Relaxed structures from a DFT study of interstitial F at the Si core of the basal 90° Shockley partial in SiC (P63mc)

They can include metastable forms and reference structures, such as a clean host or a free molecule. Learned potentials proposed many of the starting structures, and made any amorphous part.

The host after the guest has left (448 C and 448 Si atoms), relaxed in r2SCAN:
896
Lattice="19.5527 -20.1928 -1.5565 17.7566 20.1928 1.5522 0 0 12.3107" pbc="T T T"
C 8.885 -5.506 -0.067
Si 30.352 -2.104 -0.061
C 17.582 -17.963 -0.044
Si 19.374 -17.343 -0.031
C 19.458 -15.45 -0.026
Si 15.943 -14.792 -0.03
Si 21.246 -14.826 -0.022
C 15.972 -12.903 -0.023
C 21.284 -12.924 -0.019
Si 14.208 -12.272 -0.026
Si 19.513 -12.29 -0.02
Si 24.853 -12.314 -0.023
C 14.204 -10.399 -0.022
C 19.518 -10.398 -0.015
C 24.863 -10.403 -0.014
Si 12.428 -9.787 -0.023
Si 17.74 -9.766 -0.017
Si 23.08 -9.761 -0.012
Si 28.43 -9.762 -0.016
C 12.408 -7.914 -0.024
C 17.714 -7.874 -0.011
C 23.068 -7.852 -0.004
C 28.436 -7.834 -0.007
Si 8.879 -7.356 -0.04
Si 14.167 -7.28 -0.016
Si 19.482 -7.244 -0.006
Si 24.85 -7.207 -0.001
Si 30.225 -7.2 -0.023
C 14.124 -5.404 -0.008
C 19.425 -5.355 0.003
C 24.817 -5.297 0.014
C 30.246 -5.282 -0.033
Si 10.639 -4.887 -0.022
Si 5.404 -4.816 -0.028
Si 15.868 -4.747 -0.002
Si 21.188 -4.714 0.009
Si 32.067 -4.681 -0.026
Si 26.605 -4.626 0.039
C 10.649 -3.056 -0.009
C 5.487 -2.929 -0.026
C 15.77 -2.856 0.01
C 21.069 -2.819 0.023
C 32.145 -2.775 -0.042
Si 13.986 -2.253 0.008
Si 3.787 -2.241 0
Si 19.255 -2.201 0.018
Si 24.624 -2.131 0.049
C 13.787 -0.365 0.034
C 19.05 -0.315 0.028
C 24.218 -0.276 0.02
Si 17.241 0.31 0.028
C 26.546 -2.693 0.107
C 4.056 -0.349 0.057
Si 5.932 0.24 0.114
Si 11.992 0.229 0.073
Si 27.162 0.537 0.382
Si 9.406 0.204 1.199
C 8.068 -3.03 1.358
C 33.357 -0.276 1.444
C 8.97 2.095 1.409
C 20.238 -17.981 1.511
C 22.124 -15.468 1.518
C 16.814 -15.428 1.507
Si 23.923 -14.854 1.514
Si 18.591 -14.807 1.511
C 13.329 -12.875 1.514
C 18.626 -12.912 1.517
C 23.955 -12.942 1.517
Si 16.86 -12.278 1.514
Si 22.179 -12.299 1.52
C 11.549 -10.406 1.516
C 16.859 -10.396 1.519
C 22.188 -10.399 1.525
C 27.538 -10.411 1.521
Si 9.771 -9.808 1.517
Si 15.083 -9.772 1.518
Si 20.406 -9.765 1.525
Si 25.758 -9.759 1.526
C 9.761 -7.943 1.506
C 15.058 -7.89 1.521
C 20.385 -7.865 1.531
C 25.756 -7.838 1.535
Si 11.525 -7.324 1.521
Si 16.819 -7.256 1.528
Si 22.16 -7.231 1.535
Si 27.542 -7.191 1.536
C 6.252 -5.46 1.51
C 11.504 -5.463 1.527
C 16.765 -5.371 1.536
C 22.109 -5.337 1.545
Si 8.025 -4.88 1.452
Si 13.236 -4.786 1.53
Si 18.518 -4.728 1.542
Si 29.375 -4.654 1.524
C 2.883 -2.874 1.53
C 13.164 -2.895 1.545
C 29.446 -2.758 1.514
Si 6.369 -2.361 1.519
Si 11.393 -2.311 1.526
Si 33.108 -2.167 1.498
C 1.345 -0.319 1.526
Si 35.161 0.338 1.487
Si 29.929 0.397 1.464
Si 25.089 0.525 1.456
C 3.357 2.191 1.537
C 30.091 2.291 1.522
Si 5.185 2.794 1.535
Si 10.755 2.758 1.515
Si 31.864 2.898 1.511
C 5.252 4.695 1.528
C 10.691 4.661 1.53
C 16.073 4.712 1.548
C 31.926 4.784 1.52
Si 7.059 5.307 1.504
Si 12.472 5.318 1.54
Si 28.432 5.459 1.527
C 7.078 7.228 1.524
C 12.445 7.229 1.54
C 17.801 7.248 1.546
C 23.123 7.274 1.547
C 28.429 7.323 1.528
Si 10.656 7.857 1.535
Si 16.014 7.87 1.543
Si 21.345 7.88 1.546
Si 26.653 7.913 1.539
C 10.657 9.777 1.538
C 16.005 9.766 1.541
C 21.328 9.759 1.54
C 26.643 9.774 1.532
Si 14.226 10.407 1.539
Si 19.557 10.392 1.54
Si 24.865 10.377 1.536
C 24.862 12.245 1.53
C 14.243 12.316 1.537
C 19.568 12.284 1.538
Si 16.034 12.933 1.537
Si 21.344 12.894 1.536
C 16.085 14.828 1.534
C 21.385 14.777 1.535
Si 17.883 15.45 1.537
C 17.994 17.347 1.538
Si 16.243 17.997 1.528
C 27.548 -5.271 1.55
Si 23.882 -4.683 1.553
C 18.404 -2.835 1.554
C 23.767 -2.79 1.573
Si 16.605 -2.217 1.554
Si 21.932 -2.182 1.564
Si 27.653 -2.097 1.608
C 11.155 -0.42 1.593
C 16.394 -0.331 1.576
C 21.7 -0.298 1.58
Si 3.153 0.3 1.551
Si 14.572 0.285 1.592
Si 19.9 0.324 1.571
C 14.387 2.179 1.556
C 19.734 2.216 1.56
C 24.921 2.379 1.571
Si 16.16 2.821 1.555
Si 21.481 2.856 1.562
Si 26.671 2.989 1.599
C 21.405 4.741 1.556
C 26.673 4.844 1.566
Si 17.845 5.352 1.55
Si 23.155 5.394 1.558
C 28.168 -0.245 1.723
C 6.745 -0.525 1.75
C 8.276 -0.529 2.466
Si 8.805 -2.359 2.902
C 30.841 -0.243 2.942
C 17.591 -17.96 3.035
Si 19.378 -17.339 3.048
Si 15.963 -14.772 3.047
Si 8.878 -7.342 3.041
C 8.874 -5.481 3.016
Si 10.613 -4.832 3.047
Si 30.409 -2.103 3.041
C 36.013 -0.301 3.035
Si 32.583 0.367 3.003
C 32.724 2.262 3.04
Si 7.944 2.719 2.967
Si 34.497 2.875 3.048
C 7.957 4.642 3.022
C 19.46 -15.447 3.051
Si 21.247 -14.824 3.055
C 15.983 -12.889 3.054
C 21.284 -12.922 3.057
Si 14.214 -12.266 3.053
Si 19.514 -12.288 3.057
Si 24.855 -12.315 3.055
C 14.207 -10.396 3.057
C 19.518 -10.397 3.062
C 24.864 -10.404 3.063
Si 12.431 -9.791 3.056
Si 17.74 -9.765 3.06
Si 23.081 -9.761 3.065
Si 28.43 -9.76 3.063
C 12.414 -7.924 3.055
C 17.714 -7.874 3.066
C 23.07 -7.851 3.072
C 28.437 -7.833 3.073
Si 14.169 -7.282 3.06
Si 19.483 -7.244 3.071
Si 24.853 -7.206 3.075
Si 30.227 -7.2 3.072
C 14.127 -5.405 3.065
C 19.426 -5.356 3.079
C 24.824 -5.296 3.083
C 30.253 -5.283 3.077
Si 5.405 -4.822 3.058
Si 15.867 -4.746 3.075
Si 21.19 -4.714 3.085
Si 32.079 -4.69 3.063
Si 26.614 -4.625 3.081
C 5.492 -2.943 3.066
C 10.571 -2.937 3.055
C 15.764 -2.853 3.088
C 21.072 -2.821 3.097
C 32.177 -2.795 3.057
C 26.571 -2.69 3.088
Si 3.781 -2.251 3.07
Si 13.975 -2.247 3.09
Si 19.26 -2.204 3.094
Si 24.684 -2.127 3.077
C 3.971 -0.352 3.096
C 13.699 -0.365 3.146
C 19.061 -0.318 3.105
C 24.457 -0.242 3.076
Si 5.766 0.238 3.137
Si 0.51 0.32 3.067
Si 17.256 0.31 3.104
Si 22.588 0.352 3.096
C 6.071 2.129 3.059
C 11.665 2.121 3.087
C 17.08 2.203 3.094
C 22.373 2.237 3.106
C 27.547 2.372 3.138
Si 2.492 2.829 3.078
Si 13.457 2.783 3.093
Si 18.838 2.838 3.096
Si 24.091 2.918 3.125
Si 29.292 3.008 3.061
C 13.38 4.683 3.083
C 18.749 4.726 3.091
C 24.043 4.79 3.109
C 29.309 4.86 3.059
Si 9.761 5.28 3.063
Si 15.161 5.336 3.086
Si 20.511 5.365 3.093
Si 25.791 5.442 3.102
Si 31.079 5.445 3.06
C 9.76 7.21 3.073
C 15.123 7.24 3.083
C 20.468 7.255 3.086
C 25.773 7.308 3.083
Si 7.978 7.862 3.067
Si 13.334 7.864 3.081
Si 18.686 7.874 3.084
Si 23.997 7.894 3.086
Si 29.313 7.925 3.066
C 13.33 9.772 3.079
C 18.671 9.762 3.08
C 23.982 9.762 3.077
Si 11.55 10.424 3.078
Si 16.897 10.399 3.079
Si 22.21 10.384 3.078
C 11.562 12.349 3.08
C 16.913 12.299 3.077
C 22.213 12.265 3.075
Si 18.695 12.916 3.077
Si 23.986 12.864 3.068
Si 13.359 12.957 3.076
C 18.746 14.806 3.076
C 13.401 14.858 3.072
Si 20.533 15.424 3.076
Si 15.213 15.471 3.074
C 15.319 17.369 3.068
Si 18.905 17.978 3.078
Si 11.82 0.22 3.189
Si 27.919 0.56 3.416
Si 8.338 0.212 4.288
Si 30.038 0.565 4.411
C 8.054 -3.008 4.492
C 33.405 -0.277 4.544
C 8.798 2.081 4.498
C 20.237 -17.978 4.589
C 22.123 -15.466 4.593
C 16.819 -15.424 4.585
Si 23.922 -14.852 4.59
Si 18.594 -14.805 4.591
C 13.331 -12.868 4.591
C 18.628 -12.91 4.596
C 23.954 -12.941 4.593
Si 16.863 -12.273 4.594
Si 22.179 -12.299 4.597
C 11.549 -10.405 4.595
C 16.86 -10.392 4.599
C 22.188 -10.399 4.602
C 27.537 -10.41 4.599
Si 9.771 -9.808 4.593
Si 15.083 -9.77 4.597
Si 20.406 -9.764 4.603
Si 25.757 -9.758 4.603
C 9.762 -7.945 4.579
C 15.058 -7.888 4.601
C 20.385 -7.864 4.609
C 25.754 -7.836 4.612
Si 11.524 -7.322 4.585
Si 16.819 -7.256 4.606
Si 22.161 -7.231 4.612
Si 27.538 -7.183 4.611
C 6.253 -5.466 4.591
C 11.502 -5.457 4.58
C 16.765 -5.371 4.613
C 22.113 -5.335 4.62
C 27.527 -5.253 4.624
Si 8.016 -4.87 4.552
Si 13.243 -4.797 4.604
Si 18.518 -4.729 4.619
Si 23.889 -4.681 4.62
Si 29.33 -4.594 4.601
C 2.887 -2.868 4.611
C 13.177 -2.917 4.617
C 18.405 -2.837 4.629
C 23.793 -2.778 4.622
C 29.333 -2.619 4.585
Si 11.411 -2.364 4.627
Si 6.373 -2.301 4.602
Si 16.607 -2.219 4.628
Si 21.949 -2.185 4.628
Si 33.125 -2.165 4.585
C 1.36 -0.318 4.62
C 16.407 -0.332 4.636
C 21.746 -0.301 4.635
Si 14.597 0.287 4.647
Si 19.921 0.322 4.635
Si 35.185 0.34 4.576
C 3.371 2.186 4.621
C 14.403 2.181 4.628
C 19.74 2.214 4.637
C 30.169 2.418 4.583
Si 10.686 2.685 4.598
Si 5.205 2.78 4.619
Si 16.168 2.824 4.63
Si 21.487 2.852 4.643
Si 31.918 2.954 4.583
C 10.657 4.621 4.609
C 5.259 4.685 4.609
C 16.077 4.714 4.625
C 21.406 4.738 4.635
C 26.678 4.834 4.637
C 31.956 4.825 4.595
Si 7.066 5.293 4.584
Si 12.455 5.298 4.617
Si 17.846 5.353 4.627
Si 23.156 5.394 4.642
Si 28.434 5.467 4.605
C 7.081 7.221 4.602
C 12.437 7.218 4.617
C 17.801 7.249 4.623
C 23.122 7.273 4.628
C 28.429 7.33 4.605
Si 10.654 7.858 4.613
Si 16.015 7.871 4.621
Si 21.345 7.88 4.625
Si 26.652 7.915 4.617
C 10.657 9.777 4.617
C 16.005 9.767 4.618
C 21.328 9.759 4.618
C 26.642 9.775 4.61
Si 14.227 10.409 4.617
Si 19.557 10.392 4.618
Si 24.866 10.381 4.614
C 14.244 12.317 4.617
C 19.567 12.283 4.616
C 24.863 12.251 4.607
Si 16.034 12.932 4.616
Si 21.343 12.893 4.614
C 16.087 14.827 4.614
C 21.383 14.775 4.613
Si 17.885 15.45 4.616
C 17.999 17.348 4.617
Si 16.249 17.996 4.608
Si 27.391 -2.078 4.679
C 6.592 -0.405 4.679
Si 3.18 0.296 4.652
Si 25.218 0.383 4.68
C 24.995 2.272 4.652
Si 26.698 2.972 4.67
C 11.024 -0.534 4.837
C 27.008 -0.23 4.821
C 9.481 -0.555 5.511
Si 8.97 -2.387 5.968
C 30.788 -0.2 5.962
C 17.588 -17.96 6.117
Si 19.378 -17.34 6.128
C 19.461 -15.448 6.131
Si 15.957 -14.776 6.124
Si 21.248 -14.825 6.134
C 15.979 -12.891 6.131
C 21.285 -12.924 6.136
Si 14.212 -12.265 6.131
Si 19.514 -12.288 6.136
Si 24.853 -12.313 6.132
C 14.205 -10.394 6.136
C 19.518 -10.397 6.14
C 24.862 -10.403 6.141
Si 12.428 -9.787 6.134
Si 17.74 -9.764 6.14
Si 23.078 -9.764 6.143
Si 28.43 -9.758 6.139
C 12.408 -7.914 6.132
C 17.714 -7.873 6.144
C 28.433 -7.826 6.149
Si 8.879 -7.355 6.116
Si 14.167 -7.281 6.14
Si 19.483 -7.245 6.148
Si 30.22 -7.184 6.143
C 8.885 -5.506 6.088
C 14.124 -5.404 6.147
C 30.235 -5.249 6.142
Si 10.639 -4.887 6.134
Si 5.404 -4.816 6.128
Si 32.065 -4.673 6.136
C 10.649 -3.056 6.146
C 5.487 -2.929 6.13
C 32.144 -2.771 6.124
Si 30.359 -2.059 6.097
C 36.016 -0.301 6.122
Si 0.503 0.323 6.148
Si 32.568 0.38 6.06
C 11.692 2.122 6.142
C 32.731 2.272 6.116
Si 7.955 2.722 6.086
Si 34.504 2.879 6.128
Si 29.305 3.025 6.128
C 7.96 4.644 6.122
C 29.313 4.873 6.136
Si 9.761 5.284 6.143
Si 31.084 5.454 6.135
Si 7.978 7.863 6.145
Si 29.314 7.927 6.146
Si 23.987 12.862 6.148
C 23.064 -7.857 6.15
Si 24.844 -7.213 6.152
C 19.427 -5.356 6.156
C 24.805 -5.31 6.162
Si 15.869 -4.748 6.153
Si 21.191 -4.715 6.159
Si 26.588 -4.648 6.175
C 15.769 -2.858 6.165
C 21.078 -2.821 6.165
C 26.5 -2.747 6.207
Si 13.985 -2.254 6.163
Si 3.786 -2.241 6.156
Si 19.262 -2.204 6.166
Si 24.637 -2.151 6.184
C 13.785 -0.366 6.188
C 4.054 -0.348 6.214
C 19.063 -0.319 6.171
C 24.374 -0.272 6.208
Si 11.991 0.229 6.228
Si 17.247 0.309 6.177
Si 22.567 0.34 6.189
C 6.101 2.138 6.176
C 17.076 2.202 6.172
C 22.382 2.23 6.181
C 27.565 2.387 6.21
Si 2.49 2.832 6.154
Si 13.469 2.795 6.157
Si 18.836 2.836 6.173
Si 24.118 2.879 6.191
C 13.385 4.689 6.158
C 18.748 4.724 6.168
C 24.052 4.764 6.176
Si 15.163 5.339 6.161
Si 20.509 5.363 6.17
Si 25.795 5.433 6.174
C 9.76 7.212 6.151
C 15.124 7.242 6.159
C 20.466 7.253 6.163
C 25.774 7.302 6.159
Si 13.334 7.864 6.155
Si 18.686 7.874 6.162
Si 23.998 7.894 6.162
C 13.33 9.771 6.156
C 18.671 9.762 6.158
C 23.983 9.762 6.154
Si 11.551 10.423 6.159
Si 16.897 10.399 6.157
Si 22.211 10.383 6.156
C 11.564 12.347 6.165
C 16.913 12.298 6.155
C 22.214 12.264 6.153
Si 18.696 12.916 6.155
Si 13.361 12.957 6.159
C 18.748 14.807 6.154
C 13.405 14.857 6.16
Si 20.534 15.427 6.155
Si 15.217 15.469 6.155
C 15.329 17.365 6.152
Si 18.909 17.979 6.16
Si 5.931 0.241 6.269
Si 27.769 0.541 6.439
Si 9.406 0.204 7.354
Si 29.964 0.543 7.437
C 8.068 -3.03 7.514
Si 8.025 -4.88 7.608
C 33.373 -0.271 7.616
C 8.97 2.095 7.565
C 20.235 -17.981 7.671
C 22.123 -15.468 7.675
C 16.811 -15.428 7.663
Si 23.922 -14.854 7.67
Si 18.589 -14.807 7.669
C 13.329 -12.875 7.668
C 18.625 -12.912 7.673
C 23.954 -12.943 7.673
Si 16.86 -12.277 7.673
Si 22.178 -12.3 7.676
C 11.548 -10.408 7.674
C 16.859 -10.395 7.677
C 22.187 -10.402 7.681
C 27.537 -10.408 7.677
Si 9.771 -9.809 7.673
Si 15.083 -9.772 7.676
Si 20.404 -9.767 7.681
Si 25.756 -9.759 7.681
C 9.761 -7.944 7.662
C 15.059 -7.891 7.678
C 20.382 -7.868 7.687
C 25.751 -7.839 7.69
Si 11.525 -7.324 7.677
Si 16.819 -7.256 7.684
Si 22.156 -7.236 7.69
Si 27.536 -7.185 7.692
C 6.252 -5.46 7.665
C 11.504 -5.463 7.682
C 16.766 -5.372 7.691
C 22.103 -5.343 7.699
C 27.521 -5.263 7.707
Si 13.237 -4.786 7.685
Si 18.519 -4.729 7.696
Si 23.875 -4.696 7.704
Si 29.318 -4.585 7.677
C 2.884 -2.874 7.687
C 13.164 -2.895 7.7
C 18.407 -2.836 7.704
C 23.759 -2.801 7.717
C 29.308 -2.609 7.659
Si 6.369 -2.361 7.675
Si 11.393 -2.311 7.682
Si 16.607 -2.218 7.706
Si 21.929 -2.189 7.711
Si 33.103 -2.16 7.656
C 11.155 -0.42 7.748
C 1.345 -0.318 7.689
C 16.394 -0.332 7.723
C 21.705 -0.306 7.713
Si 3.153 0.3 7.71
Si 14.572 0.285 7.744
Si 19.903 0.321 7.711
Si 35.17 0.342 7.654
C 3.357 2.192 7.694
C 14.386 2.178 7.709
C 19.737 2.213 7.711
C 24.993 2.262 7.735
C 30.138 2.392 7.652
Si 5.185 2.795 7.691
Si 10.755 2.758 7.67
Si 16.159 2.821 7.708
Si 21.486 2.852 7.714
Si 31.9 2.94 7.656
Si 26.698 2.969 7.744
C 5.252 4.695 7.684
C 10.69 4.661 7.685
C 16.072 4.712 7.702
C 21.406 4.737 7.709
C 26.677 4.831 7.714
C 31.946 4.814 7.671
Si 7.059 5.307 7.66
Si 12.472 5.318 7.696
Si 17.843 5.352 7.704
Si 23.16 5.383 7.71
Si 28.433 5.466 7.683
C 7.078 7.229 7.679
C 12.444 7.23 7.695
C 17.8 7.248 7.7
C 23.124 7.266 7.701
C 28.428 7.328 7.685
Si 10.655 7.858 7.692
Si 16.014 7.871 7.699
Si 21.346 7.877 7.7
Si 26.652 7.913 7.695
C 10.655 9.778 7.695
C 16.005 9.766 7.697
C 21.329 9.757 7.696
C 26.642 9.774 7.688
Si 14.226 10.408 7.696
Si 19.558 10.391 7.696
Si 24.866 10.378 7.691
C 24.862 12.246 7.685
C 14.245 12.316 7.697
C 19.569 12.283 7.694
Si 16.035 12.932 7.695
Si 21.344 12.894 7.692
C 16.088 14.826 7.694
C 21.385 14.777 7.691
Si 17.886 15.449 7.695
C 18 17.346 7.697
Si 16.251 17.997 7.689
Si 27.361 -2.077 7.762
Si 25.172 0.371 7.782
C 6.745 -0.525 7.906
C 26.963 -0.222 7.928
C 8.276 -0.529 8.621
C 30.732 -0.203 9.024
Si 8.805 -2.359 9.057
Si 32.524 0.378 9.131
Si 7.944 2.718 9.123
C 17.573 -17.962 9.194
Si 19.367 -17.342 9.205
C 19.455 -15.45 9.208
Si 15.949 -14.784 9.203
Si 21.243 -14.826 9.211
C 15.976 -12.898 9.209
C 21.282 -12.924 9.214
Si 14.209 -12.274 9.21
Si 19.511 -12.29 9.214
Si 24.855 -12.316 9.21
C 14.206 -10.401 9.214
C 19.517 -10.399 9.219
C 24.863 -10.404 9.219
Si 12.431 -9.793 9.212
Si 17.739 -9.767 9.218
Si 23.078 -9.765 9.221
Si 28.429 -9.757 9.218
C 12.415 -7.925 9.21
C 17.713 -7.875 9.223
C 23.063 -7.858 9.229
C 28.432 -7.826 9.229
Si 8.879 -7.343 9.196
Si 14.169 -7.282 9.216
Si 19.481 -7.246 9.227
Si 24.842 -7.216 9.231
Si 30.218 -7.183 9.218
C 8.874 -5.482 9.171
C 14.128 -5.405 9.22
C 19.424 -5.357 9.235
C 24.801 -5.315 9.243
C 30.23 -5.248 9.215
Si 5.405 -4.822 9.214
Si 10.613 -4.832 9.202
Si 15.868 -4.746 9.23
Si 21.188 -4.717 9.24
Si 32.06 -4.672 9.211
C 5.493 -2.944 9.221
C 10.572 -2.937 9.211
C 15.767 -2.853 9.242
C 32.131 -2.771 9.197
Si 3.782 -2.251 9.226
Si 13.977 -2.247 9.245
Si 19.257 -2.203 9.246
Si 30.34 -2.064 9.171
C 19.049 -0.318 9.245
C 36.001 -0.3 9.205
Si 0.504 0.321 9.23
C 6.071 2.129 9.215
C 11.665 2.121 9.242
C 17.076 2.203 9.246
C 32.712 2.267 9.192
Si 2.491 2.828 9.235
Si 13.457 2.783 9.248
Si 18.833 2.838 9.246
Si 34.489 2.875 9.205
Si 29.289 3.01 9.207
C 7.957 4.641 9.178
C 13.38 4.683 9.238
C 18.747 4.725 9.243
C 29.308 4.86 9.215
Si 9.761 5.28 9.219
Si 15.161 5.336 9.241
Si 20.508 5.365 9.244
Si 31.078 5.446 9.213
C 9.759 7.21 9.229
C 15.123 7.24 9.238
C 20.466 7.254 9.239
C 25.774 7.299 9.237
Si 7.978 7.863 9.223
Si 13.333 7.864 9.236
Si 18.686 7.874 9.238
Si 23.998 7.893 9.237
Si 29.312 7.922 9.225
C 13.328 9.773 9.235
C 18.671 9.762 9.235
C 23.983 9.761 9.231
Si 11.548 10.428 9.234
Si 16.897 10.399 9.235
Si 22.211 10.383 9.233
C 16.915 12.298 9.233
C 22.214 12.264 9.23
C 11.559 12.357 9.236
Si 18.696 12.916 9.233
Si 23.987 12.864 9.224
Si 13.358 12.962 9.234
C 18.748 14.806 9.233
C 13.397 14.864 9.231
Si 20.534 15.424 9.232
Si 15.211 15.473 9.231
C 15.316 17.371 9.226
Si 18.907 17.978 9.236
Si 26.582 -4.651 9.256
C 21.07 -2.824 9.25
C 26.482 -2.752 9.292
Si 24.615 -2.159 9.266
C 3.973 -0.353 9.253
C 13.7 -0.365 9.3
C 24.305 -0.284 9.277
Si 5.766 0.238 9.293
Si 11.821 0.22 9.344
Si 17.25 0.309 9.252
Si 22.518 0.338 9.261
C 22.368 2.231 9.256
C 27.547 2.388 9.293
Si 24.105 2.881 9.264
C 24.047 4.764 9.251
Si 25.793 5.429 9.251
Si 27.714 0.543 9.543
Si 8.34 0.212 10.444
Si 29.899 0.524 10.518
C 8.055 -3.009 10.647
C 20.232 -17.98 10.742
C 22.122 -15.467 10.748
C 16.805 -15.434 10.741
Si 23.921 -14.852 10.745
Si 18.585 -14.811 10.747
C 13.324 -12.889 10.747
C 23.954 -12.942 10.748
C 11.549 -10.409 10.75
Si 9.771 -9.811 10.747
C 9.762 -7.947 10.734
Si 11.524 -7.322 10.74
C 6.253 -5.466 10.747
C 11.502 -5.458 10.735
Si 8.016 -4.87 10.707
C 29.303 -2.619 10.738
Si 33.096 -2.164 10.729
C 33.321 -0.271 10.699
Si 35.141 0.341 10.733
C 8.798 2.08 10.654
C 30.119 2.367 10.73
Si 31.88 2.927 10.734
C 31.936 4.803 10.749
Si 7.066 5.293 10.739
C 18.623 -12.915 10.752
Si 16.857 -12.281 10.75
Si 22.178 -12.3 10.753
C 16.858 -10.398 10.755
C 22.187 -10.401 10.759
C 27.537 -10.41 10.753
Si 15.083 -9.772 10.753
Si 20.405 -9.766 10.758
Si 25.756 -9.759 10.759
C 15.058 -7.889 10.756
C 20.383 -7.867 10.765
C 25.752 -7.838 10.769
Si 16.818 -7.256 10.761
Si 22.158 -7.234 10.769
Si 27.535 -7.184 10.773
C 16.765 -5.371 10.769
C 22.106 -5.339 10.78
C 27.519 -5.257 10.79
Si 13.243 -4.797 10.759
Si 18.518 -4.728 10.775
Si 23.879 -4.691 10.788
Si 29.316 -4.593 10.754
C 2.886 -2.868 10.766
C 13.179 -2.917 10.772
C 18.406 -2.835 10.785
C 23.766 -2.796 10.81
Si 11.412 -2.364 10.782
Si 6.373 -2.302 10.757
Si 16.608 -2.217 10.783
Si 21.924 -2.184 10.795
Si 27.345 -2.07 10.838
C 6.593 -0.405 10.835
C 1.36 -0.319 10.777
C 16.408 -0.331 10.791
C 21.662 -0.304 10.787
Si 3.18 0.295 10.808
Si 14.598 0.287 10.802
Si 19.88 0.321 10.788
Si 25.081 0.363 10.827
C 3.371 2.186 10.777
C 14.402 2.181 10.783
C 19.726 2.215 10.787
C 24.967 2.265 10.812
Si 10.686 2.685 10.754
Si 5.205 2.78 10.775
Si 16.167 2.824 10.784
Si 21.472 2.856 10.788
Si 26.678 2.965 10.825
C 10.658 4.621 10.765
C 5.259 4.685 10.764
C 16.077 4.714 10.78
C 21.401 4.741 10.784
C 26.669 4.827 10.796
Si 12.455 5.298 10.773
Si 17.846 5.353 10.782
Si 23.152 5.395 10.78
Si 28.431 5.447 10.767
C 7.081 7.221 10.757
C 12.436 7.219 10.773
C 17.802 7.249 10.778
C 23.121 7.274 10.775
C 28.428 7.315 10.765
Si 10.653 7.858 10.768
Si 16.015 7.871 10.776
Si 21.344 7.88 10.777
Si 26.653 7.908 10.772
C 10.655 9.778 10.77
C 16.005 9.767 10.773
C 21.328 9.759 10.773
C 26.642 9.77 10.764
Si 14.227 10.41 10.772
Si 19.557 10.392 10.773
Si 24.867 10.378 10.768
C 24.864 12.25 10.762
C 14.244 12.318 10.771
C 19.568 12.283 10.772
Si 16.035 12.934 10.771
Si 21.343 12.893 10.77
C 16.086 14.829 10.769
C 21.384 14.775 10.769
Si 17.884 15.451 10.771
C 17.995 17.35 10.773
Si 16.243 17.998 10.765
C 11.025 -0.534 10.992
C 26.859 -0.234 10.994
C 9.482 -0.555 11.666
Si 8.971 -2.387 12.123
C 30.606 -0.212 12.151
Si 32.474 0.377 12.226
Si 7.956 2.722 12.241
C 36.001 -0.302 12.267
Si 0.495 0.321 12.298
Si 22.479 0.341 12.328
C 6.102 2.138 12.331
C 11.693 2.122 12.298
C 17.073 2.203 12.329
C 22.352 2.237 12.328
C 32.692 2.259 12.273
Si 2.487 2.831 12.308
Si 13.47 2.795 12.312
Si 18.833 2.837 12.329
Si 24.073 2.923 12.328
Si 29.268 2.941 12.299
Si 34.479 2.869 12.285
C 7.961 4.644 12.277
C 13.386 4.689 12.313
C 18.747 4.725 12.323
C 24.036 4.792 12.319
C 29.298 4.816 12.301
Si 9.762 5.284 12.298
Si 15.164 5.339 12.316
Si 20.509 5.365 12.324
Si 25.789 5.436 12.329
Si 31.066 5.425 12.293
C 9.76 7.212 12.305
C 15.125 7.242 12.314
C 20.467 7.255 12.318
C 25.773 7.303 12.315
Si 7.978 7.863 12.299
Si 13.334 7.863 12.31
Si 18.686 7.874 12.317
Si 23.996 7.893 12.315
Si 29.312 7.921 12.301
C 13.33 9.771 12.309
C 18.671 9.762 12.313
C 23.982 9.761 12.308
Si 11.55 10.424 12.308
Si 16.897 10.399 12.312
Si 22.21 10.383 12.311
C 11.563 12.348 12.306
C 16.914 12.299 12.31
C 22.214 12.264 12.308
Si 18.696 12.917 12.31
Si 23.988 12.861 12.303
Si 13.359 12.96 12.308
C 18.747 14.808 12.309
C 13.399 14.862 12.303
Si 20.534 15.427 12.31
Si 15.21 15.473 12.305
C 15.311 17.373 12.3
Si 18.908 17.979 12.315
C 27.517 2.35 12.378
